Task: estimate the vdW-DF-C09 result for MoW3O12 (Cm) (remark: doubtful: it includes the strain energy of another functional's geometry).
Answer: energy relative to the composition-weighted average of MoO3 and WO3 in their P21/m forms 1.174 meV/atom

Q: What does HSE06 give for MoWO6 (No. 2) (remark: doubtful: it includes the strain energy of another functional's geometry)?
A: The energy relative to the composition-weighted average of MoO3 and WO3 in their P21/m forms is 3.129 meV/atom.